Simulation summary

We ran PET-MAD-S 1.6 (machine-learned potential) on LaAlO3 (I4/mcm) ([001] axis strained uniaxially by +1.5%) (remark: without LO-TO splitting) and found that its top zone-centre optical mode is 762 cm^-1.